Q: What does WC give for the (010) surface of Sr3As4 (Fdd2) (8.9 Å film) (remark: doubtful: it includes the strain energy of another functional's geometry)?
A: The surface energy is 0.5 J/m2.

Q: What does MACE-MPA-0 (machine-learned potential) give for the (110) surface of ZrTi3N4 (P4/mmm) (film thickness 8.6 Å)?
A: The surface energy is 1.2 J/m2.

Q: What does LDA give for the (110) surface of HfSnS4 (Imma) (7.8 Å film) (remark: doubtful: it includes the strain energy of another functional's geometry)?
A: The surface energy is 0.6 J/m2.

Task: estimate the PBE result for the (11-20) surface of Cd3S2Se (P3m1) (film thickness 6.4 Å).
Answer: surface energy 0.3 J/m2

Q: What does PBEsol give for the (10-10) surface of Zr2NbN3 (P-3m1) (8.3 Å film)?
A: The surface energy is 2.7 J/m2.

Q: What does PBE give for the (100) surface of PbFCl-type BaFI (film thickness 11.5 Å)?
A: The surface energy is 0.4 J/m2.

Task: estimate the EAM (force field) result for the (100) surface of Fe2Ni3 (C2/m) (film thickness 10.7 Å).
Answer: surface energy 1.7 J/m2

Task: estimate the PBE result for the (100) surface of arsenopyrite (FeAsS) (film thickness 15.6 Å) (remark: doubtful: it includes the strain energy of another functional's geometry).
Answer: surface energy 1.1 J/m2

Q: What does PET-OMAD-S (machine-learned potential) give for the (11-20) surface of ZrN (P63/mmc) (film thickness 11.1 Å)?
A: The surface energy is 2.5 J/m2.

Q: What does PBEsol give for the (001) surface of rock-salt HfN (film thickness 11.4 Å) (remark: doubtful: it includes the strain energy of another functional's geometry)?
A: The surface energy is 1.7 J/m2.

Task: estimate the CHGNet 0.3.0 (machine-learned potential) result for the (110) surface of FeCoMnNi (P4mm) (film thickness 8.2 Å).
Answer: surface energy 1.2 J/m2

Q: What does LDA give for the (001) surface of Cu2Sb (P4/nmm) (film thickness 6.2 Å) (remark: doubtful: it includes the strain energy of another functional's geometry)?
A: The surface energy is 0.7 J/m2.